fluorinated wurtzite-phase ZnO(10-10) carrying 11.9 F/nm², surface Zn atom (bonded to O and 2 F, and to F of the adsorbate; 1.2 Å below the adsorbate-free surface's top heavy atom) beside intact adsorbed MoF6, coverage 0.75 per nm²; r2SCAN ΔSCF on r2SCAN+rVV10 geometries (remark: its lab check passed, but had no case like this; the surface is metastable, as it has a lower form; partly dissociated, with a bond stretched by over 18%; its calibration, in a metal, may not carry over; at best metastable, as a reacted form is lower; a bond of the surface opens); Zn 2p3/2 BE (vs. E_vac of the adsorbate-free surface, one-point calibration to experiment): 1028.34 eV